Computed values

Compound	Space group	System	Theory	Remark	Formation energy E_f [eV]
La2SbSe	P4/mmm	neutral La vacancy (next to 4 Sb and 2 Se), 32-atom cell, from the pure elements	HSE06 hybrid DFT	doubtful: it includes the strain energy of another functional's geometry	3.4
intermetallic MgScIrPt	P4mm	neutral Ir monovacancy, 32-atom simulation cell, with respect to the elemental phases	TM	doubtful: it includes the strain energy of another functional's geometry	1.8
LaNiGe	P63/mmc	neutral Ni vacancy, 24-atom cell, from the pure elements	PET-OMat-S (machine-learned potential)	-	1.0
lanthanum titanium oxide (La3Ti4O12)	Amm2	neutral La monovacancy (site 1 of 3), 38-atom simulation cell, with respect to the elemental phases	r2SCAN meta-GGA	-	7.7
intermetallic Pt2AuCu9	P4/mmm	neutral Pt monovacancy, 48-atom simulation cell, with respect to the elemental phases	optPBE-vdW	doubtful: it includes the strain energy of another functional's geometry	1.5
ordered Zr0.5Ti0.5Pd7	P4/mmm	neutral Pd monovacancy (site 3 of 5), 32-atom simulation cell, with respect to the elemental phases	MACE-MPA-0 (machine-learned potential)	-	1.4
Al5NP4	I-4	neutral Al vacancy (next to 4 P), 30-atom cell, from the pure elements	HSE06 hybrid DFT	-	5.3
intermetallic PtCu2Al	P4/mmm	neutral Al on the Pt site, 32-atom simulation cell, with respect to the elemental phases	r2SCAN meta-GGA	-	1.5
BaCu2P2	P4/nmm	neutral Ba vacancy, 30-atom cell, from the pure elements	r2SCAN meta-GGA	-	4.1
intermetallic Nb2W3Mo2	R-3m	neutral W on the Nb site, 28-atom simulation cell, with respect to the elemental phases	DFT (PBEsol)	-	0.3
ordered InTe0.5Se0.5	R-3m	neutral Te on the In site, 28-atom simulation cell, with respect to the elemental phases	r2SCAN meta-GGA	-	1.2
NiTeO4	Imma	neutral Ni vacancy, 24-atom cell, from the pure elements	r2SCAN meta-GGA	not the ground state	3.1
BrCl3Fr	P1	neutral Br on the Cl site (site 4 of 6), 30-atom simulation cell, with respect to the elemental phases	PET-MAD-S 1.6 (machine-learned potential)	-	-0.1
intermetallic Ga6AlSn	P4/mmm	neutral Ga on the Sn site, 32-atom simulation cell, with respect to the elemental phases	DFT (PBEsol)	-	-0.1
scandium arsenide (Sc2As)	P-62m	neutral C at an interstitial site, Sc-rich limit, 27-atom supercell	PET-OMat-S (machine-learned potential)	-	0.6
intermetallic V4W3	I4/mmm	neutral vanadium monovacancy (site 2 of 2), V-rich limit, 35-atom supercell	HSE06 hybrid DFT	doubtful: it includes the strain energy of another functional's geometry	3.7
ordered Sc7Hf0.5Ti0.5	Amm2	neutral interstitial Ti, 32-atom simulation cell, with respect to the elemental phases	MACE-MPA-0 (machine-learned potential)	-	1.9
intermetallic Zr2Pd9Cu	P4/mmm	neutral Zr monovacancy, 24-atom simulation cell, with respect to the elemental phases	rMS-RPBEl	doubtful: it includes the strain energy of another functional's geometry	5.4
intermetallic IrPtCuAl	F-43m	neutral Ir monovacancy, 32-atom simulation cell, with respect to the elemental phases	DFT (PBEsol)	-	0.5
La2Ni2PSb	P-6m2	neutral Sb on the P site, 24-atom simulation cell, with respect to the elemental phases	HSE06 hybrid DFT	doubtful: it includes the strain energy of another functional's geometry	0.7
potassium niobium bismuth oxide (K3Nb2BiO9)	P-3m1	neutral Nb monovacancy, 30-atom simulation cell, with respect to the elemental phases	DFT (PBEsol)	-	17.0
intermetallic La3Pd	Cmcm	neutral Pd on the La site (15-fold site), Pd-rich limit, 24-atom supercell	HSE06 hybrid DFT	doubtful: it includes the strain energy of another functional's geometry	-0.4
ordered In0.5Al0.5Sb	P-4m2	neutral Sb on the Al site, 32-atom simulation cell, with respect to the elemental phases	MACE-MPA-0 (machine-learned potential)	-	1.1
magnesium cadmium zinc oxide (Mg3CdZn4O8)	P3m1	neutral Zn monovacancy (site 1 of 4), 48-atom simulation cell, with respect to the elemental phases	DFT-LDA	doubtful: it includes the strain energy of another functional's geometry	5.8
Zr3MnAl3Si2	P-62m	neutral Zr-on-Si antisite, 27-atom cell, from the pure elements	PET-OMat-S (machine-learned potential)	-	4.2
CGe2Si5	Amm2	neutral H at an interstitial site, 32-atom simulation cell, with respect to the elemental phases	MACE-MPA-0 (machine-learned potential)	-	-0.4
Pb7S3Se3Te	P1	neutral Te-on-Se antisite (site 3 of 3), 28-atom cell, from the pure elements	r2SCAN meta-GGA	-	0.5
CrLaO8P2	P-3	neutral H at an interstitial site, 36-atom simulation cell, with respect to the elemental phases	HSE06 hybrid DFT	-	1.3
intermetallic Ti2NiZn5	I4/mmm	neutral Ti on the Zn site (next to 4 Ni and 8 Zn), 32-atom simulation cell, with respect to the elemental phases	DFT (PBEsol)	-	0.0
As2In3Sb	P-3m1	neutral As on the In site (next to 6 As), 24-atom simulation cell, with respect to the elemental phases	MS-PBEl	doubtful: it includes the strain energy of another functional's geometry	0.4
F8MgSb2	-	neutral Sb monovacancy in a sheet, 33-atom simulation cell, with respect to the elemental phases	N12	doubtful: it includes the strain energy of another functional's geometry	6.5
intermetallic Sc3Pd4Ag	R-3m	neutral Sc monovacancy (14-fold site), 32-atom simulation cell, with respect to the elemental phases	r2SCAN+SOC	doubtful	2.6